Computed values

formula & symmetry & method & result \\
\hline
Ba2LaTi3H3O6 & P4/mmm & r²SCAN & bulk modulus B$_{0}$ 129 GPa \\
Sr$_{2}$Th$_{4}$H$_{13}$ & Pmm2, #25 & r²SCAN & density 7.20 g/cm3; energy above the convex hull of competing phases -4 meV per atom; cohesive energy E$_{c}$ 3.64 eV atom⁻¹; D(E$_{F}$) 0.19 per eV per atom \\